DFT results

When hexagonal iron monogermanide (P6/mmm) is calculated with optB86b-vdW (remark: doubtful: it includes the strain energy of another functional's geometry), the formation energy per atom is -0.15 eV/atom.